| formula | space group | system | functional | remark | result |
|---|---|---|---|---|---|
| Sc3PS2 | #71 | He_{i} | r²SCAN | in a cell of 12 atoms | binding energy (BE) of one additional He atom -2.40 eV; partial atomic volume of a single added He atom 9.0 Å^3 |
| ZrP2 (zirconium diphosphide) | #62 | He_{i} | r²SCAN | in a cell of 24 atoms | binding energy (BE) of one additional He atom -2.81 eV; partial atomic volume of a single added He atom 6.3 Å^3 |
| Fe2CoSn3 | Cmmm | interstitial He | r²SCAN | - | binding energy (BE) of one additional He atom -0.73 eV; partial atomic volume of a single added He atom 2.1 Å^3; change in total magnetization of the cell upon insertion of one He atom -0.26 Bohr magnetons |
| TiP-type HfP | P63/mmc | interstitial He | r²SCAN | - | binding energy (BE) of one additional He atom -2.57 eV; partial atomic volume of a single added He atom 6.1 Å^3; change in total magnetization of the cell upon insertion of one He atom 0.00 Bohr magnetons |
| HfSc5C4 | #12 | He_{i} | r²SCAN | in a cell of 20 atoms | binding energy (BE) of one additional He atom -1.32 eV; partial atomic volume of a single added He atom 1.9 Å^3 |
| ZrSiO4 | I41/amd | interstitial He | r²SCAN | - | binding energy (BE) of one additional He atom -1.72 eV; partial atomic volume of a single added He atom 2.5 Å^3; change in total magnetization of the cell upon insertion of one He atom 0.00 Bohr magnetons |
| CrP | Pnma | interstitial He | r²SCAN | - | binding energy (BE) of one additional He atom -3.03 eV; partial atomic volume of a single added He atom 11.4 Å^3; change in total magnetization of the cell upon insertion of one He atom 0.05 Bohr magnetons |
| Al3ScN4 | #8 | He_{i} | r²SCAN | - | binding energy (BE) of one additional He atom -1.56 eV; partial atomic volume of a single added He atom 2.8 Å^3; change in total magnetization of the cell upon insertion of one He atom 0.00 Bohr magnetons |